Computed values

When Os on Hf's site in monoclinic HfO2 (P21/c) (charge 0, spin 1, about C1 symmetry, nucleus: Hf with 7 O at 2.04 to 2.22 Å, 3.17 Å from the atom with the most spin) is calculated with HSE06 hybrid DFT (remark: hardly checked against measurements for such a metal; the isotropic part lacks core polarization), the isotropic hyperfine coupling constant of ¹⁷⁷Hf is 11.4 MHz and the axial part (A∥ − A_iso)/2 of the ¹⁷⁷Hf hyperfine tensor is 0.47 MHz.